Computed values

At the transition-state theory on optB88-vdW//r2SCAN+rVV10 level, HfCl4 adsorbed on a full inhibitor layer of thiophene (bound by thiophene → C4H4S*; 2.5 per nm²) on Ru(0001) (clean surface) (1.57 nm² supercell) (remark: not checked against measurements; with estimated vibrations) shows an Arrhenius parameter Ea of molecular desorption at 250 °C of 0.94 eV, a log10(k_des/s⁻¹) for molecular desorption at 150 °C of 6.4, a log10(k_des/s⁻¹) for molecular desorption at 250 °C of 8.5 and a log10(k_des/s⁻¹) for molecular desorption at 350 °C of 10.0. At the transition-state theory on HSE06-D3(BJ)//r2SCAN+rVV10 level, bis(ethylcyclopentadienyl)ruthenium adsorbed on a full inhibitor layer of 2,2,6,6-tetramethyl-3,5-heptanedione (enol) (bound by Hthd + NH2* → C11H19O2* + NH3; 1.7 per nm²), less one molecule per cell, on non-crystalline Si₃N₄ with 4.3 surface NH₂ and 4.3 surface NH per square nanometer (1.16 nm² supercell) (remark: not checked against measurements; crowded by its periodic images; one patch of a glass that a learned potential made; the reference layer relaxed to a lower form; the slab has a lower form; with estimated vibrations) shows an Arrhenius parameter Ea of molecular desorption at 250 °C of 0.95 eV, a log10(k_des/s⁻¹) for molecular desorption at 150 °C of 6.9, a log10(k_des/s⁻¹) for molecular desorption at 250 °C of 9.1 and a log10(k_des/s⁻¹) for molecular desorption at 350 °C of 10.5. At the transition-state theory on r2SCAN+rVV10 level, bis(cyclopentadienyl)cobalt adsorbed on a full inhibitor layer of (dimethylamino)trimethylsilane (bound by SiMe3(NMe2) + H* → SiC3H9* + C2H7N; 2.8 per nm²) on amorphous SiO₂ surface with an OH density of 4.1 nm⁻² (1.45 nm² supercell) (remark: not checked against measurements; one patch of a glass that a learned potential made; the slab has a lower form; with estimated vibrations) shows an Arrhenius parameter Ea of molecular desorption at 250 °C of 0.41 eV, a log10(A_des / s⁻¹) for molecular desorption at 250 °C of 16.2, a log10(k_des/s⁻¹) for molecular desorption at 150 °C of 11.3, a log10(k_des/s⁻¹) for molecular desorption at 250 °C of 12.2 and a log10(k_des/s⁻¹) for molecular desorption at 350 °C of 12.8. According to transition-state theory on optB88-vdW//r2SCAN+rVV10, bis(diethylamino)silane adsorbed on a full inhibitor layer of aniline (bound by aniline → C6H6N* + ½ H2; 2.6 per nm²) on Mo(110) (clean surface) (1.54 nm² supercell) (remark: not checked against measurements; with estimated vibrations) has an Arrhenius parameter Ea of molecular desorption at 250 °C of 0.81 eV, a log10(k_des/s⁻¹) for molecular desorption at 150 °C of 9.3, a log10(k_des/s⁻¹) for molecular desorption at 250 °C of 11.1 and a log10(k_des/s⁻¹) for molecular desorption at 350 °C of 12.4. At the transition-state theory on r2SCAN+rVV10 level, AsH3 adsorbed on amorphous Al₂O₃ surface with an OH density of 7.2 nm⁻² (1.11 nm² supercell) (remark: not checked against measurements; one patch of a glass that a learned potential made; the slab has a lower form) shows an Arrhenius parameter Ea of molecular desorption at 250 °C of 0.28 eV, a log10(A_des / s⁻¹) for molecular desorption at 250 °C of 15.0, a log10(k_des/s⁻¹) for molecular desorption at 150 °C of 11.6, a log10(k_des/s⁻¹) for molecular desorption at 250 °C of 12.2, a log10(k_des/s⁻¹) for molecular desorption at 350 °C of 12.7 and a log10(k_des/s⁻¹) for molecular desorption at 450 °C of 13.0. According to transition-state theory on ωB97M-V//r2SCAN+rVV10, H2 adsorbed on a full inhibitor layer of acetic acid (bound by AcOH + OH* → C2H3O2* + H2O; 6.7 per nm²) on amorphous HfO2 with 6.7 OH per nm² (1.19 nm² cell) (remark: r2SCAN+rVV10 missed its lab check on layers' densities and losses; one patch of a glass that a learned potential made) has an Arrhenius parameter Ea of molecular desorption at 250 °C of 0.02 eV, a log10(k_des/s⁻¹) for molecular desorption at 150 °C of 12.3, a log10(k_des/s⁻¹) for molecular desorption at 250 °C of 12.3, a log10(k_des/s⁻¹) for molecular desorption at 350 °C of 12.3 and a log10(k_des/s⁻¹) for molecular desorption at 450 °C of 12.3. According to transition-state theory on rev-vdW-DF2//r2SCAN+rVV10, acetic acid adsorbed on W(110) (clean surface) (1.13 nm² supercell) (remark: this method missed its lab check on desorption; the adsorbed molecule has a nearly broken bond) has an Arrhenius parameter Ea of molecular desorption at 250 °C of 1.78 eV, a log10(k_des/s⁻¹) for molecular desorption at 150 °C of -2.4, a log10(k_des/s⁻¹) for molecular desorption at 250 °C of 1.7, a log10(k_des/s⁻¹) for molecular desorption at 350 °C of 4.5 and a log10(k_des/s⁻¹) for molecular desorption at 450 °C of 6.4. At the transition-state theory on r2SCAN+rVV10 level, MoCl5 adsorbed on a full inhibitor layer of acetylacetone (enol) (bound by Hacac + OH* → C5H7O2* + H2O; 3.1 per nm²), less one molecule per cell, on amorphous Ta₂O₅ surface with an OH density of 4.7 nm⁻² (1.27 nm² supercell) (remark: not checked against measurements; one patch of a glass that a learned potential made; the slab has a lower form; with estimated vibrations) shows an Arrhenius parameter Ea of molecular desorption at 400 °C of 1.41 eV, a log10(A_des / s⁻¹) for molecular desorption at 400 °C of 17.3, a log10(k_des/s⁻¹) for molecular desorption at 250 °C of 3.7, a log10(k_des/s⁻¹) for molecular desorption at 400 °C of 6.7 and a log10(k_des/s⁻¹) for molecular desorption at 550 °C of 8.6. At the transition-state theory on r2SCAN+rVV10 level, MoO2Cl2 adsorbed on a full inhibitor layer of benzenethiol (bound by PhSH → C6H5S* + ½ H2; 2.8 per nm²) on bare TiN(100) (1.78 nm² cell) (remark: not checked against measurements; with estimated vibrations) shows an Arrhenius parameter Ea of molecular desorption at 400 °C of 1.49 eV, a log10(A_des / s⁻¹) for molecular desorption at 400 °C of 19.1, a log10(k_des/s⁻¹) for molecular desorption at 250 °C of 4.7, a log10(k_des/s⁻¹) for molecular desorption at 400 °C of 8.0 and a log10(k_des/s⁻¹) for molecular desorption at 550 °C of 10.0. At the transition-state theory on r2SCAN+rVV10 level, HfCl4 adsorbed on a full inhibitor layer of methanesulfonic acid (bound by MeSO3H → CH3SO3* + ½ H2; 5.4 per nm²) on Cu(111) (clean surface) (1.48 nm² supercell) (remark: not checked against measurements; the reference layer relaxed to a lower form; with estimated vibrations) shows an Arrhenius parameter Ea of molecular desorption at 250 °C of 0.95 eV, a log10(A_des / s⁻¹) for molecular desorption at 250 °C of 16.0, a log10(k_des/s⁻¹) for molecular desorption at 150 °C of 4.6, a log10(k_des/s⁻¹) for molecular desorption at 250 °C of 6.8 and a log10(k_des/s⁻¹) for molecular desorption at 350 °C of 8.3. At the transition-state theory on r2SCAN+rVV10 level, butylphosphonic acid adsorbed on amorphous TiO2 with 4.1 OH per nm² (1.46 nm² cell) (remark: not checked against measurements; one patch of a glass that a learned potential made) shows an Arrhenius parameter Ea of molecular desorption at 250 °C of 2.12 eV, a log10(A_des / s⁻¹) for molecular desorption at 250 °C of 21.1, a log10(k_des/s⁻¹) for molecular desorption at 150 °C of -4.1, a log10(k_des/s⁻¹) for molecular desorption at 250 °C of 0.7, a log10(k_des/s⁻¹) for molecular desorption at 350 °C of 4.0 and a log10(k_des/s⁻¹) for molecular desorption at 450 °C of 6.3.